Simulation summary

1. Zr₄ZnGa in P4/mcc, neutral Zr-on-Zn antisite defect (ZrZn), 24-atom simulation cell: TM (remark: doubtful: the average over energy may be far from the value at the Fermi level itself, and can even change the other way) electronic DOS in a window of about ±0.4 eV centered on the Fermi energy 1.060 states/eV per atom
2. CaYRhPd in F-43m, Li on the Pd site (LiPd), 1/8 substitution: r²SCAN electronic DOS in a window of about ±0.4 eV centered on the Fermi energy 0.427 states/eV per atom
3. Cd₄SnSe₅ in C2/m, neutral Se vacancy defect (VSe) (site 3 of 3), 30-atom supercell, referenced to the pure elements: GGA-PBEsol energy of formation 2.30 eV
4. In₃Al₂NP₄ in Cm, (010) slab, 5.9 Å thick film: HSE surface energy per unit area 0.86 J/m²
5. HfZrSn2S8 in I-4m2, (100) surface, 4.2 Å film: HSE ⟨d_NN⟩ 2.365 Å, slab thickness between the outermost nuclei 3.632 Å, minimum atomic pair distance r_min 2.357 Å
6. YTlSSe in P6₃mc, P on the Se site (PSe), 1/8 substitution: HSE theoretical widest band gap in the vicinity of the Fermi level 1.699 eV, theoretical energy separation between the highest filled and lowest empty states 0.000 eV
7. Mn₂CoAl in F-43m, Na on the Mn site (NaMn) (next to 4 Co and 4 Mn), 1/16 substitution: r²SCAN (remark: doubtful: the moment doesn't fit the electron count, so bands are partly filled on this k-mesh) theoretical energy separation between the highest filled and lowest empty states 0.000 eV
8. Ag₂Nb₃Se₆Te in Amm2, (010) slab, 15.2 Å thick film: optB88-vdW (remark: doubtful: it includes the strain energy of another functional's geometry) surface energy per unit area 0.91 J/m²
9. SrI2-type europium diiodide: r²SCAN maximum atom-resolved spin moment 6.612 μ_B
10. PrMnGe in P4/nmm: HSE theoretical band-gap energy 0.00 eV
11. Gd3CuO6 in P-1, (110) surface, 5.9 Å film: LDA+U+SOC maximum atom-resolved spin moment 6.813 μ_B, largest magnitude of the atomic orbital moment μ_L 0.014 μ_B
12. FeCo4Ni7 in P-1: r²SCAN volume per atom 10.7 Å^3/atom
13. ordered ZnS₀.₁₂₅Se₀.₈₇₅ in P3m1, neutral Zn vacancy defect (VZn) (site 8 of 8), 48-atom supercell, referenced to the pure elements: GGA-PBEsol energy of formation 3.64 eV
14. Sc₂Co₃Si in P6₃/mmc, Ge on the Si site (GeSi), 1/6 substitution: LDA electronic DOS in a window of about ±0.4 eV centered on the Fermi energy 1.010 states/eV per atom
15. Ca₂Ni₃O₈ in C2/m: HSE theoretical band-gap energy 2.42 eV
16. ordered K₀.₅Li₀.₅CuBr₂ in I222, (001) slab, 12.5 Å thick film: vdW-DF3-opt2 IP 5.63 eV